Calculations on ZrPtSSe3 (Pm) with GFN1-xTB (tight binding) (remark: doubtful: it relaxed to a cell whose proportions differ from the given one's by over 8%) yield a reciprocal of the direction-averaged inverse hole effective mass of 0.699 m0, a Voigt–Reuss–Hill shear modulus of 19.81 GPa, an isotropic Young's modulus in the Voigt–Reuss–Hill (VRH) scheme of 52.78 GPa and a VRH Poisson's ratio of 0.332.
With DFT (r2SCAN), we obtain for CsNa2Bi (Pmmn) ([010] axis strained by -1.5%, remaining dimensions unchanged) a softest optical mode frequency at q = 0 (negative if unstable) of 37.08 cm-1.
Calculations on β-germanium(IV) nitride (pressure: 5 GPa) with DFT-PBEsol yield a static dielectric constant ε0 of 10.3. In experiments on Ge3N4 (phase not stated), the static permittivity is 6.5 (film).
Calculations on Sr3BiBr3 (Pm-3m) with hybrid DFT (HSE06) yield a crystal density of 4.325 g/cm3, a mean nearest-neighbour distance of 3.244 angstrom, an a-axis lattice constant of 6.489 angstrom and a Bi-site bond length averaged over the 6 nearest neighbours of 3.244 angstrom.
With AM05, we obtain for Mg6IrPd2 (P-3m1) a cell volume per atom of 17.0 Å3/atom.
With PET-MAD-S 1.6 (machine-learned potential), we obtain for FrInTe2 (P6_3/mmc) (remark: without LO-TO splitting) a highest optical phonon frequency at Γ of 152 cm-1.
With hybrid DFT (HSE06), we obtain for NbW4MoC6 (P-6m2) a calculated band gap of 0.00 eV.
Calculations on h-BN (P63/mmc) (+1% uniaxial strain along [11-20]) with DFT (LDA) yield a calculated band gap of 3.96 eV. Measurements on unstrained BN (hexagonal, P63/mmc) find a band gap of 5.95 eV (single crystal, direct).
Calculations on CaScCu2Pb2 (P-3m1) with DFT (LDA) (remark: without LO-TO splitting) yield a highest optical phonon frequency at Γ of 218 cm-1.
Calculations on zirconium orthosilicate (ZrSiO4) (I4_1/amd) ((110) biaxial strain, ε = -1%) with r²SCAN-L yield an energy relative to the unstrained structure of 2.497 meV atom⁻¹ and a mean in-plane stress σ∥ (positive = tensile) of -3.276 GPa.
Calculations on Na2AcYS4 (P2/m) with r²SCAN+D3(BJ) yield a static dielectric constant ε0 of 13.4.
Calculations on PdPtGe2S4Se2 (Cm) with mTASK yield a conduction-band effective mass of 0.65 m0.